formula  symmetry  method  energy of formation [eV/atom]
Zn3In2Te6  Cm  DFT (r2SCAN)  -0.52